DFT results

Si7Ge6Sn (space group Cm), Al substituting for Si (site 6 of 7), 1 in 21
functional: r2SCAN meta-GGA
remark: doubtful: it includes the strain energy of another functional's geometry
energy of substitution: 0.1 eV

Ag-Cu-Sn compound AgCu5Sn2 (space group Amm2), Co_Cu (site 1 of 3), 1 in 20
functional: SevenNet-0 (machine-learned potential)
energy of substitution: 0.4 eV

rhombohedral BaTiO3, vanadium replacing Ti, 1 in 7
functional: DFT (PBE)
remark: doubtful
energy of substitution: 2.5 eV

Sr2HfRuO6 (strontium hafnium ruthenium oxide) (space group I4/m), K_Sr, 1 in 6
functional: DFT (PBEsol)
remark: doubtful
energy of substitution: 2.7 eV

Ti-Nb-Ru-Al compound TiNbRu4Al2 (space group R-3m), Sn_Al, 1 in 8
functional: r²SCAN+D3(BJ)+SOC
remark: doubtful: it includes the strain energy of another functional's geometry
energy of substitution: 0.7 eV

Ba5Si3 (barium silicide) (space group P4/ncc), As_Si (next to 1 Si), 1 in 12
functional: vdW-DF-C09
remark: doubtful: it includes the strain energy of another functional's geometry
energy of substitution: -1.5 eV

4H-BaRuO3 (space group P63/mmc), In_Ru, 1 in 8
functional: r2SCAN meta-GGA
remark: doubtful: it includes the strain energy of another functional's geometry
energy of substitution: -0.7 eV

Sr2HfTiO6 (strontium hafnium titanium oxide) (space group I4/m), N_O (4-fold site), 1 in 24
functional: MACE-MPA-0 (machine-learned potential)
energy of substitution: 4.7 eV

MoSeTe (space group P-6m2), Bi substituting for Se, 1 in 8
functional: DFT (PBE)
remark: doubtful: it includes the strain energy of another functional's geometry
energy of substitution: 1.9 eV

RbSn2AsBr2 (space group P-6m2), Se_Br, 1 in 8
functional: DFT (PBEsol)
remark: doubtful
energy of substitution: 1.0 eV

TaWSSe3 (space group P3m1), P_S, 1 in 4
functional: MACE-MPA-0 (machine-learned potential)
remark: doubtful: it includes the strain energy of another functional's geometry
energy of substitution: 1.6 eV

GeSi6 (space group P1), Sb_Ge (site 1 of 2), 1 in 4
functional: DFT (PBEsol)
energy of substitution: 0.9 eV